Simulation summary

## TiAuAl, (11-20) film, about 9 Å thick, with In for the outermost Al
LDA results
vacuum work function: 4.8 eV

## Mg<sub>3</sub>Sc<sub>4</sub>Se<sub>8</sub> in #12, tin substituting for magnesium (SnMg) (site 1 of 2), site fraction 1/6
HSE06 results
DOS within ~0.4 eV of E<sub>F</sub>: 0.256 states/eV per atom

## Al<sub>2</sub>AsInN<sub>2</sub> in #8, neutral vacant aluminum site (VAl) (site 1 of 4), calculated in a cell of 36 atoms
r²SCAN+SOC results
remark: doubtful: a label or description may not fit the structure that was computed
DOS within ~0.4 eV of E<sub>F</sub>: 0.118 states/eV per atom

## CoGeNi<sub>2</sub>PtSi in #44
r2SCAN results
DOS within ~0.4 eV of E<sub>F</sub>: 0.728 states/eV per atom
energy relative to the composition-weighted average of CoPtNi<sub>2</sub>Ge<sub>2</sub> and CoPtNi<sub>2</sub>Si<sub>2</sub> in their P4mm forms: 7.073 meV atom⁻¹